Crystal & Symmetry & Case & Method & Result & experiment \\
\hline
S$_3$SeVW & - & atomically thin sheet & PET-OMat-S (machine-learned potential) & mixing energy relative to isostructural WVS$_4$ and WVSe$_4$ sheets 1.309 meV atom⁻¹ & - \\
alpha-quartz GeO2 & P3221 & Al substituting for Ge, 16.7% Al & GGA-PBEsol & calculated widest DOS gap near the Fermi level E$_F$ 3.224 eV; calculated energy separation between the highest filled and lowest empty states 0.044 eV & undoped GeO2 (hexagonal, quartz type, P3121): band gap = 6.6 eV \\